Calculated properties

r2SCAN run on Zr₂AlC MAX phase finished: phonon-limited resistivity at 300 K along the best direction in r2SCAN, with any correction for spin-orbit coupling = 17.35 μΩ cm
r2SCAN run on π-phase Mg₃FeAl₉Si₅ finished: phonon-limited resistivity at 300 K along the best direction in r2SCAN, with any correction for spin-orbit coupling = 47.30 μΩ cm
r2SCAN run on Sc₅Se₆ (C2/m) finished: phonon-limited resistivity at 300 K along the best direction in r2SCAN, with any correction for spin-orbit coupling = 31.79 μΩ cm, product of density and phonon-limited resistivity at 300 K = 180.6 μΩ cm g/cm³
r2SCAN run on Nb7B4C4 (Immm) finished: phonon-limited resistivity at 300 K along the best direction in r2SCAN, with any correction for spin-orbit coupling = 20.68 μΩ cm
r2SCAN run on ZrNb₂C₃ (Immm) finished: phonon-limited resistivity at 300 K along the best direction in r2SCAN, with any correction for spin-orbit coupling = 22.19 μΩ cm
r2SCAN run on Ti8C4N (R-3m) finished: phonon-limited resistivity at 300 K along the best direction in r2SCAN, with any correction for spin-orbit coupling = 32.24 μΩ cm
r2SCAN run on ZrNbAg (P4/nmm) finished: phonon-limited resistivity at 300 K along the best direction in r2SCAN, with any correction for spin-orbit coupling = 24.38 μΩ cm
r2SCAN run on Ti8C3N4 (C2/m), spin-orbit: if heavy finished: phonon-limited resistivity at 300 K along the best direction in r2SCAN, with any correction for spin-orbit coupling = 19.41 μΩ cm, ratio of the highest to the lowest resistivity by direction in r2SCAN, with any correction for spin-orbit coupling = 1.19, phonon-limited resistivity at 77 K by Ziman's formula = 1.01 μΩ cm, rise of the phonon-limited resistivity with temperature at 300 K in r2SCAN, with any correction for spin-orbit coupling = 0.496 % per K, Drude lifetime of the electrons at 300 K in r2SCAN, with any correction for spin-orbit coupling = 16.2 fs, plasma energy in r2SCAN, with any correction for spin-orbit coupling = 3.76 eV